When a sheet of PbZnSeTe (space group P3m1) (1 layer) is calculated with r2SCAN+D3(BJ) (remark: doubtful), the electron affinity is 4.2 eV.
We ran r2SCAN+rVV10 on neutral titanium on the gallium site (site 3 of 4) in Sc2TiGa9 (space group P4/mmm, No. 123) (24-atom simulation cell) and found that its density of states within about 0.4 eV of the Fermi level is 0.455 states/eV per atom.
When MoTe2 (space group P-6m2, No. 187) is calculated with rVV10, the hole mass (harmonic mean over directions) is 0.915 m_e.
When a slab model of the (110) surface of HfTiNbSn (thickness ≈ 12 Å, Pb substituted for the outermost Sn) is calculated with PBEsol, the mean distance to the nearest neighbour is 2.801 Å, the height between the outermost atoms is 10.81 Å and the distance from a replaced site to the nearest atom of the rest of the film is 2.987 Å.
We ran r2SCAN on TaPtSi (space group F-43m, No. 216) and found that its volume is 18 Å³ per atom.
When ordered Si0.5Ge0.5C (space group Pmn21, No. 31) is calculated with PBEsol, the hole mass (harmonic mean over directions) is 0.621 m_e, the shear modulus (Hill average) is 132.9 GPa, the Young's modulus (Hill average) is 322.9 GPa, the energy of mixing from SiC and GeC in the P42/mnm structure is 15.63 meV/atom, the Poisson's ratio (Hill average) is 0.215 and the Vickers hardness (empirical estimate) is 20.06 GPa.
We ran PET-MAD-S 1.6 (machine-learned potential) on V4MoIr5 (space group P4/mmm, No. 123) (remark: without LO-TO splitting) and found that its top optical phonon is 292 cm⁻¹.
When Sc4SbTeS2 (space group P2/m, No. 10) is calculated with r2SCAN-L, the energy of formation is -1.6 eV per atom.
When mercury replacing gold in CaYAuSeTe2 (space group Cmcm, No. 63) (1/6 substitution) is calculated with PBEsol, the substitution energy is 0.9 eV.
When oxygen replacing nitrogen in ordered In0.5Ga1.5NAs (space group Cmm2, No. 35) (1/8 substitution) is calculated with LDA, the density of states within about 0.4 eV of the Fermi level is 0.107 states/eV per atom.
When a (110) slab of Ga3PAs2 (space group C2221, No. 20) (film 15.9 angstroms in thickness) is calculated with PBEsol, the calculated band gap is 0.9 eV.
We ran r2SCAN on a neutral W vacancy in WRu3Si2 (space group P4/mmm) (24-atom cell, from the pure elements) (remark: doubtful) and found that its defect formation energy is 2.8 eV.
When boron replacing carbon (site 1 of 4) in ordered Sn0.25Si1.25Ge0.5C (space group Pmm2, No. 25) (1/16 substitution) is calculated with GFN1-xTB (tight binding), the density of states within about 0.4 eV of the Fermi level is 0.092 states/eV per atom.
When lanthanum replacing strontium (site 2 of 2) in Sr2ZnAl3 (space group Cm, No. 8) (1/8 substitution) is calculated with WC, the density of states within about 0.4 eV of the Fermi level is 0.419 states/eV per atom.
We ran r2SCAN on phosphorus replacing tellurium in chalcopyrite AgInTe2 (1/16 substitution) and found that its substitution energy is 1.2 eV.
We ran PBEsol on NbZrTi2As2 (space group Cmcm, No. 63) and found that its transverse speed of sound in a polycrystal is 3.195 km/s and its elastic Debye temperature is 417.4 K.
When magnesium replacing calcium (next to 6 Ca and 8 Pd) in Ca3LaPd4 (space group P4/mmm, No. 123) (1/12 substitution) is calculated with PBEsol (remark: doubtful), the density of states within about 0.4 eV of the Fermi level is 0.399 states/eV per atom.
We ran PBEsol on neutral cadmium on the magnesium site in ordered Mg0.5Cd0.5O (space group Pmmn, No. 59) (32-atom host supercell, chemical potentials taken from the elemental phases) and found that its defect formation energy is 3.5 eV.
When a (110) slab of ordered CoNiGe0.5Si1.5 (space group Fmm2, No. 42) (film 8.8 angstroms in thickness) is calculated with PBEsol, the density of states within about 0.2 eV of the Fermi level is 0.610 states/eV per atom and the largest spin moment on one atom is 0.000 μB.
We ran r2SCAN on antimony replacing tin (site 1 of 2) in ordered Sn0.25Si0.25Ge0.5 (space group P-4m2, No. 115) (with 25% antimony) and found that its calculated gap between filled and empty levels is 0.000 eV.
When neutral platinum on the sulfur site (site 5 of 5) in ordered SnPtS3.5Te0.5 (space group Cm, No. 8) (24-atom host supercell, chemical potentials taken from the elemental phases) is calculated with LDA (remark: doubtful: it includes the strain energy of another functional's geometry), the defect formation energy is 2.3 eV.
We ran r2SCAN+rVV10 on YAl2InN4 (space group P2/m, No. 10) (remark: doubtful) and found that its mean electron mass is 0.32 electron masses.
When Nb substituting for Zr (next to 4 Hf, 4 Zn and 4 Zr) in HfZr4Zn3 (space group P4/mmm) (1 in 16) is calculated with r2SCAN+SOC, the density of states within about 0.4 eV of the Fermi level is 0.754 states/eV per atom.
When a (110) slab of ordered Hf0.5Zr0.5Ge (space group Pmc21, No. 26) (film 9.4 angstroms in thickness) is calculated with r2SCAN, the mean distance to the nearest neighbour is 2.643 Å, the distance between the film's outermost nuclei is 8.075 Å and the shortest distance between two atoms is 2.545 Å.